{"compound": "rhombohedral Hf2Ta2NbC5", "space_group": "R-3m", "system": "+2% (0001) biaxial strain, out-of-plane dimension fixed", "method": "optB88-vdW", "DOS within ~0.2 eV of E_F [states/eV per atom]": 0.269}
{"compound": "hexagonal VN (vanadium nitride)", "space_group": "P-62m", "method": "PBEsol", "DOS within ~0.2 eV of E_F [states/eV per atom]": 0.277}
{"compound": "orthorhombic Au2AgIn", "space_group": "Amm2", "method": "PBEsol", "DOS within ~0.2 eV of E_F [states/eV per atom]": 0.306}
{"compound": "MgAl3", "space_group": "Cmmm", "system": "+3% biaxial strain in the (001) plane, other dimensions held", "method": "PBE", "DOS within ~0.2 eV of E_F [states/eV per atom]": 0.428, "mean in-plane stress σ_∥ (positive = tensile) [GPa]": 3.788}
{"compound": "monoclinic Pd2HgNiO4", "space_group": "C2/m", "method": "LDA", "DOS within ~0.2 eV of E_F [states/eV per atom]": 0.446}
{"compound": "tetragonal MnFeNi", "space_group": "I4mm", "system": "+1.5% isotropic strain within the (001) plane", "method": "revTPSS", "remark": "doubtful", "DOS within ~0.2 eV of E_F [states/eV per atom]": 1.098, "average electron speed at the Fermi level [10⁵ m/s]": 2.775, "degree of spin polarisation around E_F [%]": 0.24, "largest local magnetic moment (spin contribution) [μ_B]": 1.721}
{"compound": "tetragonal WReO6", "space_group": "P4/mmm", "system": "-3% isotropic strain within the (110) plane", "method": "WC", "DOS within ~0.2 eV of E_F [states/eV per atom]": 0.151, "strain energy per atom [meV atom⁻¹]": 37.73, "mean in-plane stress σ_∥ (positive = tensile) [GPa]": -15.56}
{"compound": "hexagonal AgIn", "space_group": "P-6m2", "system": "keeping the AgAl lattice", "method": "PBEsol", "DOS within ~0.2 eV of E_F [states/eV per atom]": 0.204, "average electron speed at the Fermi level [10⁵ m/s]": 12.06}
{"compound": "rhombohedral Sn2GeSi", "space_group": "R3m", "method": "PBE", "DOS within ~0.2 eV of E_F [states/eV per atom]": 0.187}
{"compound": "cubic AlCNi3", "space_group": "Pm-3m", "system": "+1.5% [110] uniaxial strain", "method": "rev-vdW-DF2", "DOS within ~0.2 eV of E_F [states/eV per atom]": 0.412}
{"compound": "orthorhombic TiW", "space_group": "Cmmm", "method": "r2SCAN", "DOS within ~0.2 eV of E_F [states/eV per atom]": 1.316, "average electron speed at the Fermi level [10⁵ m/s]": 4.075}
{"compound": "tetragonal MnCoPt3Ni3", "space_group": "P-4m2", "method": "LDA", "DOS within ~0.2 eV of E_F [states/eV per atom]": 1.426, "largest local magnetic moment (spin contribution) [μ_B]": 2.818, "degree of spin polarisation around E_F [%]": 40.50}
{"compound": "ZrReS3Te", "space_group": "P3m1", "system": "on the lattice of MoReS3Te", "method": "PBE+D3(BJ)", "DOS within ~0.2 eV of E_F [states/eV per atom]": 0.971}
{"compound": "SnMoS4", "space_group": "Cm", "system": "-4.5% biaxial strain in the (100) plane, other dimensions held", "method": "revPBE", "DOS within ~0.2 eV of E_F [states/eV per atom]": 0.346}
{"compound": "orthorhombic Ag5CuSn2", "space_group": "Pmm2", "method": "PBE", "DOS within ~0.2 eV of E_F [states/eV per atom]": 0.281}
{"compound": "trigonal TaMoS3Se", "space_group": "P3m1", "system": "+3% (0001) biaxial strain, out-of-plane dimension fixed", "method": "rev-vdW-DF2", "DOS within ~0.2 eV of E_F [states/eV per atom]": 0.441, "strain energy per atom [meV atom⁻¹]": 26.34, "mean in-plane stress σ_∥ (positive = tensile) [GPa]": 6.761}
{"compound": "tetragonal AgSc2S4", "space_group": "I4/mmm", "method": "PBE", "remark": "doubtful", "DOS within ~0.2 eV of E_F [states/eV per atom]": 0.307}
{"compound": "CuGaTe2", "space_group": "I41/amd", "method": "PBE", "DOS within ~0.2 eV of E_F [states/eV per atom]": 0.574, "relative energy E_rel (reference: I-42d structure) [meV atom⁻¹]": 171.8}
{"compound": "rhombohedral B2NAs", "space_group": "R3m", "system": "keeping the B2NP lattice", "method": "rSCAN", "DOS within ~0.2 eV of E_F [states/eV per atom]": 0.051}
{"compound": "MnFeCo", "space_group": "P3m1", "method": "LDA", "DOS within ~0.2 eV of E_F [states/eV per atom]": 1.431, "average electron speed at the Fermi level [10⁵ m/s]": 2.852, "largest local magnetic moment (spin contribution) [μ_B]": 0.000}
{"compound": "L21 MnRu2Si", "system": "-1.5% isotropic strain within the (001) plane", "method": "r2SCAN", "DOS within ~0.2 eV of E_F [states/eV per atom]": 0.511, "average electron speed at the Fermi level [10⁵ m/s]": 3.820, "degree of spin polarisation around E_F [%]": 88.69, "largest local magnetic moment (spin contribution) [μ_B]": 3.320}
{"compound": "orthorhombic Fe7Co", "space_group": "Cmmm", "method": "LDA", "DOS within ~0.2 eV of E_F [states/eV per atom]": 1.013, "degree of spin polarisation around E_F [%]": 31.26, "largest local magnetic moment (spin contribution) [μ_B]": 2.271}
{"compound": "rock-salt ScP", "space_group": "Fm-3m", "method": "PBE", "DOS within ~0.2 eV of E_F [states/eV per atom]": 0.127, "Hill shear modulus [GPa]": 63.46, "E_VRH [GPa]": 156.5, "elastic stiffness constant C11 [GPa]": 219.1, "elastic stiffness constant C12 [GPa]": 36.92, "elastic stiffness constant C44 [GPa]": 49.65}
{"compound": "tetragonal Ni3IrGe2Si2", "space_group": "I4mm", "system": "-1% [110] uniaxial strain", "method": "PBE", "DOS within ~0.2 eV of E_F [states/eV per atom]": 0.230, "strain energy per atom [meV atom⁻¹]": -0.018, "uniaxial stress (tension positive) [GPa]": -0.154}
{"compound": "Cu3Sn", "space_group": "P-6m2", "method": "PBE", "DOS within ~0.2 eV of E_F [states/eV per atom]": 0.402, "average electron speed at the Fermi level [10⁵ m/s]": 7.689}
{"compound": "1H-CaAlSi", "space_group": "P-6m2", "system": "+1% biaxial strain in the (0001) plane", "method": "r2SCAN", "DOS within ~0.2 eV of E_F [states/eV per atom]": 0.318, "average electron speed at the Fermi level [10⁵ m/s]": 6.928, "strain energy per atom [meV atom⁻¹]": 2.591, "mean in-plane stress σ_∥ (positive = tensile) [GPa]": 2.003}
{"compound": "tetragonal PbSiGe2", "space_group": "P-4m2", "system": "keeping the SnSiGe2 lattice", "method": "r2SCAN", "DOS within ~0.2 eV of E_F [states/eV per atom]": 0.042, "Hill shear modulus [GPa]": 37.33, "E_VRH [GPa]": 95.61, "elastic stiffness constant C11 [GPa]": 131.9, "elastic stiffness constant C12 [GPa]": 32.04, "elastic stiffness constant C13 [GPa]": 54.51}
{"compound": "hexagonal Tl3Mg", "space_group": "P63/mmc", "system": "-1.5% [11-20] uniaxial strain", "method": "WC", "remark": "doubtful", "DOS within ~0.2 eV of E_F [states/eV per atom]": 0.452}
{"compound": "tetragonal TaNbRu6", "space_group": "P4/mmm", "system": "+1.5% [100] uniaxial strain", "method": "PBE", "DOS within ~0.2 eV of E_F [states/eV per atom]": 1.171}
{"compound": "ZrHf4N5", "space_group": "I4/m", "method": "PBE", "remark": "doubtful", "DOS within ~0.2 eV of E_F [states/eV per atom]": 0.308}
{"compound": "orthorhombic TaMn3Zn4", "space_group": "Cmmm", "system": "+1.5% isotropic strain within the (100) plane", "method": "PBE", "DOS within ~0.2 eV of E_F [states/eV per atom]": 0.608, "degree of spin polarisation around E_F [%]": -17.19, "largest local magnetic moment (spin contribution) [μ_B]": 2.932}
{"compound": "Sr2TaSnO6", "space_group": "C2/m", "method": "RPBE", "DOS within ~0.2 eV of E_F [states/eV per atom]": 0.219}